First-principles data

formula & symmetry & system & functional & result & experiment \\
\hline
magnetoplumbite-type Fe$_{12}$CaO$_{19}$ & - & - & r2SCAN+U & V/N 11 Å³ per atom & - \\
intermetallic NbMn$_{2}$ (1 0 1) & No. 139 & - & r2SCAN+rVV10 & work function Φ 4.0 eV & - \\
MgSn$_{2}$P$_{2}$ (magnesium tin phosphide) & No. 166 & - & r2SCAN+rVV10 & net magnetic moment μ 0.0 μB per atom & - \\
Fr$_{2}$Te (francium telluride) & No. 194 & - & r2SCAN+rVV10 & net magnetic moment μ 0.0 μB per atom & - \\
Ti4FeCo & F-43m & double counting: fixed, bands: r2scan, kelvin: 600 & r2SCAN+DMFT at 600 K with a fixed double counting, paramagnetic & band gap of the paramagnetic state from DMFT 0.0 eV; DFT+DMFT mass enhancement factor 1.20; linear specific-heat coefficient γ (DMFT, per f.u.) 23.1 mJ/(mol K²); maximum single-axis long-lived local moment of the paramagnetic phase from DMFT 0.23 μB; maximum DMFT instantaneous local moment √⟨m_z²⟩ 1.80 μB & - \\
wurtzite AlP & P63mc & - & r2SCAN+rVV10 & formation energy -0.7 eV per atom & AlP (F-43m): formation enthalpy = -39.8 kcal/mol (298 K) \\
ZnCr$_{2}$ZrSe$_{6}$ (zinc chromium zirconium selenide) & No. 141 & - & r2SCAN+rVV10 & max. atomic moment 2.89 μB; spontaneous magnetization 0.00 T; E(lowest non-FM order) − E(FM) -6 meV per magnetic atom & - \\
Cu$_{4}$Si$_{3}$ (copper silicide) & No. 11 & - & r²SCAN & net magnetic moment μ 0.0 μB per atom & - \\